First-principles data

Crystal  Case  Functional  Remark  Result
Al_Ga with added F near the a-HfO₂/a-InGaZnO₄ interface  2.9 Å into the amorphous InGaZnO4 from interface 1  TASK  one site in one model; a metastable level in HSE06; involves a charge at which the stack's own anions bond to each other; the same calculation in HSE06 missed its lab check  transition level above valence band of amorphous InGaZnO4 (+1/0) 0.39 eV
scission of the Si-N bond of Si(NH₂)₂(OH)-NHSiH₃ (a Si3N4 model cluster) by HF₂⁻ in aqueous solution  no further explicit waters, etchant at 1 mol/L, associative path  DLPNO-CCSD(T)/CBS//B3LYP-D4 plus ωB97M-V/SMD solvation  this method missed its lab check; in ωB97M-V/SMD it lies below a neighboring minimum, so is no barrier from that side; with so few waters the separated reactants lie too high, so the etchant seems too reactive  Gibbs energy of the third transition state relative to the separated reactants (Si-N breaks, 25 °C) 15.9 kJ/mol